coincidence interface of Si-terminated NiSi2(111) with N-terminated TiN(111), 7:12 surface unit cells, twist angle 10.9°, in-plane strain in TiN of -2.8% and -2.8%; PBEsol (remark: not checked against measurements; an idealized interface; a lower structure may exist); work of cleaving inside the NiSi2, leaving its interfacial layer attached 2.59 J/m²
coincidence interface of Si-terminated NiSi2(111) with Si-terminated 3C-SiC(111), 9:13 surface unit cells, twist angle 13.9°, in-plane strain in SiC of 2.9% and 2.9%; PBEsol (remark: not checked against measurements; an idealized interface); work of cleaving inside the NiSi2, leaving its interfacial layer attached 2.47 J/m²